formula  system  functional  remark  result
single C atom inserted into amorphous W₆₄B₂₀N₁₆  in one cell, at the most stable site, with nearby atoms W 2.12, W 2.12, W 2.13, W 2.13, W 2.21, W 2.21 Å away, without zero-point energy  RPBE on rescaled r2SCAN geometries  not checked against measurements; a cell of the glass isn't fully settled; a learned potential made the glass  E_s at the most stable site per atom (diamond reference) -0.23 eV
amorphous GaZnO_x (Ga/Zn = 1/1)  Ga atom (bonded to 4 O; 3.42 Å from the defect) at an O vacancy holding one H (charge -1; as H on metal; the missing O was bonded to 1 Ga and 2 Zn; nearest metals Zn at 1.5 Å, Zn at 2.1 Å, Ga at 2.7 Å, Ga at 2.9 Å and Ga at 3.4 Å)  HSE06 on r2SCAN geometries  such values missed their lab check; a learned potential made the glass; metals trap two of the electrons  ⁷¹Ga quadrupolar coupling constant C_Q 9.4 MHz